TaMn₄Os (F4̄3m) by MS0 => formation enthalpy 0.02 eV atom⁻¹
K₂Na₂SiO₄ (C2/m) by DFT (LDA) => formation enthalpy -1.94 eV atom⁻¹
Ba₂AgCu (P4/mmm) by DFT-r2SCAN => formation enthalpy -0.06 eV atom⁻¹
ordered MgSe₀.₅Te₀.₅ (R3̄m) by MACE-MPA-0+D3(BJ) (machine-learned potential) => formation enthalpy -1.05 eV atom⁻¹
La₁₀PN (P2/m) by DFT-HSE06 => formation enthalpy -0.48 eV atom⁻¹
SnGeSi₄ (P3m1) by PET-OMat-S (machine-learned potential) => formation enthalpy 0.11 eV atom⁻¹
MgAu₂SiTe₄ (I4̄2m) by optB88-vdW => formation enthalpy -0.07 eV atom⁻¹
SnGe₂C (R3m) by DFT (LDA) => formation enthalpy 0.51 eV atom⁻¹
TiVTaC3 (Imm2) by DFT-HSE06 (remark: doubtful: it includes the strain energy of another functional's geometry) => formation enthalpy -0.78 eV atom⁻¹
HfVF₆ (Fm3̄m) by SCAN+rVV10 => formation enthalpy -3.74 eV atom⁻¹
NbIrCuAl (F4̄3m) by DFT-r2SCAN => formation enthalpy -0.55 eV atom⁻¹
Sc₄In₂GaN₇ (R3m) by PET-MAD-S 1.6+D3(BJ) (machine-learned potential) => formation enthalpy -1.34 eV atom⁻¹